First-principles data

| Compound | System | Theory | Remark | Result |
|---|---|---|---|---|
| amorphous SiO₂ structure of typical density obtained via bond-switching moves | one HCl molecule | r²SCAN+rVV10 | not checked against measurements; the glass is a bond-switching model | solution energy at the most stable site (relative to the free gas, negative if bound, median of 5 cells) -0.44 eV; zero-point-corrected solution energy at the lowest-energy site (gas-phase reference, negative when bound, median over 5 cells) -0.39 eV |
| a-Ta₃N₅ | one H2 molecule | rev-vdW-DF2 on r²SCAN+rVV10 geometries | not checked against measurements; a learned potential made the glass; for the intact gas, which may also react with the glass | solution energy at the most stable site (relative to the free gas, negative if bound, median of 5 cells) 0.22 eV |